Computed values

[PBEsol] Sc3OsC4 (Immm) (remark: not checked against measurements; the phonons aren't converged; the lattice has imaginary phonons at 295 K in one or more functionals): (ρ₀λ)_a, constant mean free path = 26.6 ×10⁻¹⁶ Ω m², product of bulk resistivity and electron mean free path for current along b, with constant mean free path = 8.58 ×10⁻¹⁶ Ω m², (ρ₀λ)_c, constant mean free path = 41.4 ×10⁻¹⁶ Ω m², orientation-averaged ρ₀λ figure of merit in the constant-mean-free-path approximation = 16.8 ×10⁻¹⁶ Ω m²
[HSE06] YMg2Cu9 (P63/mmc), geometry optimized at the r²SCAN level: (ρ₀λ)_a, constant mean free path = 18.0 ×10⁻¹⁶ Ω m², (ρ₀λ)_c, constant mean free path = 9.06 ×10⁻¹⁶ Ω m², resistivity-mean free path product ρλ in the constant-λ approximation (from the orientationally averaged conductivity) = 13.6 ×10⁻¹⁶ Ω m²